Computed values

## Mo5W7 in C2/m, monoclinic, (100)-oriented surface, film thickness 13.3 Å
hybrid DFT (HSE06) results
N(E) within ~0.2 eV of EF: 0.478 states/eV per atom

## BiFS in Pnma, orthorhombic, neutral F self-interstitial, 24-atom supercell
HSE06+D3(BJ) results
remark: doubtful
calculated widest band gap in the vicinity of the Fermi level: 1.402 eV

## V2Ru4GaSi in P42/mmc
MS2 results
remark: doubtful: it includes the strain energy of another functional's geometry
E_mix (ref. VRu2Ga and VRu2Si, both P42/mmc): -9.598 meV atom⁻¹

## Mo2V2W in R-3m, rhombohedral
DFT (PBEsol) results
lowest optical phonon frequency at Γ (imaginary shown as negative): 179.9 1/cm

## MgLa2NbO6 in R-3
SevenNet-0 (machine-learned potential) results
remark: without LO-TO splitting
maximum zone-center phonon frequency (no LO-TO splitting): 634 1/cm

## Se in Cmcm, orthorhombic, (001)-oriented surface, film thickness 11.3 Å
DFT (PBEsol) results
remark: doubtful
N(E) within ~0.2 eV of EF: 0.339 states/eV per atom

## orthorhombic O4PV in Cmcm, orthorhombic, Si on the P site, 1 out of 6
DFT (r2SCAN) results
remark: not the ground state
M_tot per cell: 11 μ_B
largest local magnetic moment (spin contribution): 1.617 μ_B

## YTiGe in I4/mmm, (100) surface, 6.0 Å film
hybrid DFT (HSE06) results
N(E) within ~0.2 eV of EF: 0.353 states/eV per atom
degree of spin polarisation around EF: 11.75 %
largest local magnetic moment (spin contribution): 1.676 μ_B

## Au4Ca3Sn in R-3m, rhombohedral, Cu on the Au site (14-fold site), 1 out of 16
DFT (r2SCAN) results
substitution energy: 1.33 eV

## Ni6Co5Pt in Pm
hybrid DFT (HSE06) results
net spin moment: 1.29 μ_B/atom

## Br6CsMnSc in P312, trigonal, (11-20)-oriented surface, film thickness 6.8 Å
DFT (PBEsol) results
ionization potential (IP): 6.11 eV

## NbO12Sn2Ta3 in P1, triclinic
r2SCAN+D3(BJ) results
directionally averaged hole effective mass (harmonic mean): 1.094 mₑ
E_mix (ref. Ta2SnO6 and Nb2SnO6, both C2/c): 0.054 meV atom⁻¹